According to DFT (PBEsol), monoclinic Si3CGe2 (Cm) (+2% biaxial strain in (010), no Poisson relaxation) has an average nearest-neighbor distance ⟨dNN⟩ of 2.136 angstrom, a shortest bond length from Ge to its first coordination sphere of 2.290 angstrom and a longest Ge–X distance (X = first-shell neighbor) of 2.538 angstrom.